First-principles data

Formula  Space group  System  Method  Remark  CBM effective mass [m_e]
Sc2S2BrI  Pmm2  sheet, 2 layers  r²SCAN+D3(BJ)  -  1.03
BaSeAsPO₈  Cm  -  BLYP+D3  -  0.91
ordered Ga₂GeSe₀.₅S₀.₅  I4̄  -  HSE  -  0.07
ordered Cd₀.₈Zn₀.₂Se  R3m  -  DFT-LDA  doubtful: the gap is so narrow that the bands may be inverted  0.03
AgHS  Aem2  -  HSE06+D3  -  0.51
silicon phosphide  R3m  2D slab, number of layers: 2  DFT-LDA  -  0.25
Hf₂PtNiSi₂  R3m  -  GGA-PBEsol  -  1.29
SiSe  Cmc21  sheet, 3 layers  MVS  -  0.30
KSnH  Ama2  -  DFT-LDA  -  0.42
In2TeSe  P-3m1  sheet, 1 layer  HSE06+D3  -  0.18
CdZnHg2Se3Te  Cm  -  TASK  -  0.08
Cs₂SO₃  P3̄m1  -  r²SCAN  -  1.07